{"compound": "the gas-phase dissociative ionization e⁻ + InH(NEt2) → In(NEt2)⁺ + H + 2 e⁻", "method": "ωB97M-V//ωB97X-D3(BJ)", "remark": "not checked against measurements", "thermochemical reaction threshold ΔE(0 K) [eV]": 7.81}
{"compound": "gas-phase ion-pair formation e⁻ + InH(OiPr) → InH⁻ + OiPr⁺ (rearranged) + e⁻", "method": "ωB97M-V//ωB97X-D3(BJ)", "remark": "not checked against measurements", "thermochemical reaction threshold ΔE(0 K) [eV]": 7.17}
{"compound": "O⁻ + OsO⁺ ion-pair channel of gas-phase OsO₂ under electron impact", "method": "B2GP-PLYP-D3(BJ)//ωB97X-D3(BJ)", "remark": "not checked against measurements; a ground state's spin is unsure", "thermochemical reaction threshold ΔE(0 K) [eV]": 14.20}
{"compound": "gas-phase dissociative electron attachment e⁻ + SbH2(vinyl) → SbH(vinyl) + H⁻", "method": "B2GP-PLYP-D3(BJ)//ωB97X-D3(BJ)", "remark": "not checked against measurements", "thermochemical reaction threshold ΔE(0 K) [eV]": 2.14}